DFT results

According to r2SCAN+rVV10, Mo$_{\mathrm{Al}}$ in ordered Ga$_{0.5}$Al$_{0.5}$Sb (space group #115) (ordered phase of the alloy) has a net atomic charge of Mo from Bader analysis, defect charge state +1 of 0.59 e and a net atomic charge of Mo from Bader analysis, defect charge state -1 of 0.40 e. At the r²SCAN level, Mo$_{\mathrm{Mg}}$ in ordered Mg$_{0.25}$Zn$_{0.75}$Se (space group #215) (ordered phase of the alloy) shows a net atomic charge of Mo from Bader analysis, defect charge state +2 of 1.30 e, a net atomic charge of Mo from Bader analysis, defect charge state +1 of 1.19 e, a net atomic charge of Mo from Bader analysis, defect charge state 0 of 0.99 e and a net atomic charge of Mo from Bader analysis, defect charge state -1 of 0.68 e.